Calculated properties

HfSn₃S₈ in No. 156, at the lattice parameters of TiSn₃S₈
functional: HSE06+D3(BJ)
theoretical smallest direct gap: 2.454 eV

MgScNO in No. 57, at p = 4.5 GPa
functional: LAK
theoretical smallest direct gap: 2.172 eV

Cu₄Sb₄Se₃STe₄ in No. 6, ε_biax = -3% in the (001) plane, all other strains zero
functional: HSE06+D3(BJ)
theoretical smallest direct gap: 1.027 eV

Hf₂SnS₄Se₂ in No. 156, ε_biax = +1.5% in the (0001) plane, all other strains zero
functional: HSE06+D3(BJ)
theoretical smallest direct gap: 2.179 eV
median energy of the optical transitions: 5.699 eV

TiSnPtS6 in P-31c
functional: optB88-vdW
theoretical smallest direct gap: 0.696 eV

ZrSnPt₂Se₈ in No. 1
functional: GW (G₀W₀@r2SCAN)
theoretical smallest direct gap: 1.478 eV

calcite-type MgCO₃
functional: PBE0@PBE
theoretical smallest direct gap: 8.464 eV

ordered Si₀.₅Ge₀.₅S₂ in No. 164
functional: DD-r2SCANH
theoretical smallest direct gap: 2.039 eV